Computed values

ordered Hf0.75Ti0.25Se2 in P1 by r2SCAN → average distance between Ti and its 7 nearest neighbours 2.668 Å